First-principles data

an isolated pair of neutral K and Ir atoms, lowest electronic state found, relative to the separate atoms
functional: scalar-relativistic Hartree-Fock
remark: not checked against measurements; lacks spin-orbit coupling, which matters here
energy relative to the separated atoms at R = 1.6 Å: 11.93 eV
energy relative to the separated atoms at R = 1.8 Å: 5.961 eV
energy relative to the separated atoms at R = 2 Å: 3.067 eV
energy relative to the separated atoms at R = 2.2 Å: 1.555 eV